Crystal & Space group & System & Method & Remark & Result \\
\hline
orthorhombic BaCaMg4Sb4 & #67 & superlattice, 2/2 stacking & DFT-HSE06 & - & onset of the high-absorption region (α ≥ 10/μm) 2.034 eV; reflectivity R(λ = 589 nm) 41.95 %; real refractive index (589 nm) 4.580; imaginary refractive index (589 nm) 0.653; real refractive index (193 nm) 0.936; imaginary refractive index (193 nm) 2.238 \\
trigonal MgCo2Zn3SnSi & #156 & superlattice, 2/2 stacking & AM05 & doubtful: it includes the strain energy of another functional's geometry & enthalpy of formation -0.1 eV per atom \\